| Compound | Symmetry | System | Method | E_vac − EF [eV] |
|---|---|---|---|---|
| ZrAlMoN3 | I4mm | (110) surface, 4.3 Å film | LDA | 3.46 |
| TcP3 | No. 62 | (010) slab, 4.6 Å thick film | LDA | 4.33 |
| BaPt4Si4 | - | slab cut parallel to the (100) plane, roughly 13 angstroms thick, using the ordered phase's crystallographic axes, outermost platinum atoms replaced by palladium | HSE06 | 3.98 |
| ZrFeNiSi2 | No. 119 | (100) slab, 7.4 Å thick film | HSE06 | 4.26 |
| Sc2C (discandium carbide) | No. 164 | (10-10) slab, 8.5 Å thick film | PBEsol | 2.74 |
| Pd4Ni | No. 139 | (101) slab, 8.1 Å thick film | MS1 | 4.44 |
| Ag4Cu3 | C2/m | (001) surface, 22.6 Å film | HISS | 4.12 |
| Y3Ir | No. 62 | (010) slab, 13.8 Å thick film | PBEsol | 2.85 |